Dy3Na4PuS8 in R-3m, rhombohedral / r2SCAN / local magnetic moment on Pu excluding 4f moments: 4.71 μB
Cu3DyMn4O12 in Im-3, cubic / r2SCAN+U / local magnetic moment on Cu excluding 4f moments: -0.67 μB / local magnetic moment on Mn excluding 4f moments: 2.87 μB / local magnetic moment on O excluding 4f moments: -0.09 μB
Ho2CuB4O10 in P21/c / r2SCAN+U / local magnetic moment on Cu excluding 4f moments: 0.71 μB
Fe2Ge2Pr in I4/mmm, tetragonal / r2SCAN / local magnetic moment on Fe excluding 4f moments: 2.84 μB / local magnetic moment on Ge excluding 4f moments: -0.06 μB
B8CuDy2O16 in P21/c, monoclinic / r2SCAN+U / local magnetic moment on Cu excluding 4f moments: 0.74 μB
Co9Ga4Nd in I4/mcm, tetragonal / r2SCAN / local magnetic moment on Nd excluding 4f moments: -0.09 μB / local magnetic moment on Ga excluding 4f moments: -0.05 μB
NdScSi in I4/mmm / r2SCAN / local magnetic moment on Nd excluding 4f moments: 0.25 μB / local magnetic moment on Sc excluding 4f moments: 0.23 μB / local magnetic moment on Si excluding 4f moments: -0.05 μB
Fe15Mn2Sm2 in R-3m, rhombohedral / r2SCAN / local magnetic moment on Sm excluding 4f moments: -0.35 μB / local magnetic moment on Mn excluding 4f moments: 3.55 μB